{"compound": "rhombohedral In2Ga2As3Sb", "space_group": "R3m", "method": "GGA-PBEsol", "single-crystal elastic constant C33 [GPa]": 111.5, "single-crystal elastic constant C44 [GPa]": 26.79, "VRH Poisson's ratio": 0.279, "Vickers hardness (empirical model) [GPa]": 4.463, "polycrystalline longitudinal sound velocity [km/s]": 4.177, "transverse sound velocity v_t of the polycrystalline aggregate [km/s]": 2.314}
{"compound": "orthorhombic BaSr3SbBr5", "space_group": "Imm2", "system": "-2.4% (010) biaxial strain", "method": "r2SCAN+D4", "mean high-frequency relative permittivity": 3.946, "isotropically averaged refractive index n(λ → ∞)": 1.986}
{"compound": "SnGe2As3", "space_group": "Cm", "method": "r2SCAN+D3(BJ)", "cell volume per atom [Å³ per atom]": 24.9}
{"compound": "tetragonal BaSrW2O8", "space_group": "I-4", "method": "r²SCAN", "remark": "without LO-TO splitting", "highest phonon wavenumber at q = 0 (without LO–TO splitting) [cm⁻¹]": 939}